{"formula": "PdCo8", "sg": "I4/mmm, No. 139", "xc": "r2SCAN", "incompressibility [GPa]": 199}
{"formula": "Mn6CdLi7S7Br7", "sg": "R3, No. 146", "xc": "r2SCAN+U+rVV10", "incompressibility [GPa]": 39}
{"formula": "MgSc2NbO5N", "sg": "P1", "xc": "r2SCAN", "incompressibility [GPa]": 173}
{"formula": "BeNi4Si7", "sg": "P-43m, No. 215", "xc": "r2SCAN", "incompressibility [GPa]": 175}
{"formula": "V2Nb3O8", "sg": "P-1, No. 2", "xc": "r2SCAN", "incompressibility [GPa]": 189}
{"formula": "Na2CaMn3Si6O18", "sg": "P1", "xc": "r2SCAN+U", "incompressibility [GPa]": 97}
{"formula": "NbC6", "sg": "P6/mmm, No. 191", "xc": "r2SCAN", "incompressibility [GPa]": 262}
{"formula": "Mg3IrO6", "sg": "P21/c", "xc": "r2SCAN", "incompressibility [GPa]": 151}
{"formula": "Th3SeS2", "sg": "P-3m1, No. 164", "xc": "r2SCAN", "incompressibility [GPa]": 116}
{"formula": "CsCl-type InPd", "xc": "r2SCAN", "incompressibility [GPa]": 134}
{"formula": "CoPd7As2", "sg": "I4/mmm", "xc": "PBEsol", "incompressibility [GPa]": 175}
{"formula": "PdCoSb2", "sg": "P-3m1, No. 164", "xc": "r2SCAN+rVV10", "incompressibility [GPa]": 125}
{"formula": "MgFeSnO4", "sg": "P4122", "xc": "r2SCAN+U", "incompressibility [GPa]": 149}
{"formula": "SnBi2Se4", "sg": "R-3m, No. 166", "xc": "r2SCAN+rVV10", "incompressibility [GPa]": 37}
{"formula": "zinc phosphate", "sg": "P2_1/c, No. 14", "xc": "r2SCAN", "incompressibility [GPa]": 92}
{"formula": "Fe2MnY3C6", "sg": "Amm2, No. 38", "xc": "r2SCAN", "incompressibility [GPa]": 152}